According to DFT-PBEsol, Fe substituting for Al (next to 9 Al and 3 Mo) in MoAl5 (R-3c) (3.33% Fe) has a lattice parameter along the a axis of 4.904 Å, a cell length c of 26.02 Å, a mean dopant-site bond length (CN = 12) of 2.732 Å and a relative change in mean atomic volume of -0.863 %.

At the DFT-r2SCAN level, indium on the zinc site (InZn) in Zn2Ca3As4 (C2/m) (1 in 8) shows a lattice parameter along the a axis of 15.44 Å, a lattice parameter b of 4.200 Å, a cell length c of 6.775 Å, a mean dopant-site bond length (CN = 4) of 2.660 Å and a relative change in mean atomic volume of 1.277 %.

According to DFT-HSE06, nickel on the silicon site (NiSi) (site 1 of 2) in 9R perovskite BaSiO3 (16.7% Ni) has a lattice parameter along the a axis of 5.527 Å, a cell length c of 20.12 Å, a mean dopant-site bond length (CN = 6) of 1.853 Å and a relative change in mean atomic volume of 0.607 %.

According to DFT-r2SCAN, bromine on the oxygen site (BrO) (site 1 of 4) in Sn2Sr3O7 (Cmcm) (1 in 28) has a lattice parameter along the a axis of 21.14 Å, a lattice parameter b of 5.846 Å, a cell length c of 5.756 Å, a mean dopant-site bond length (CN = 2) of 2.563 Å and a relative change in mean atomic volume of 4.386 %.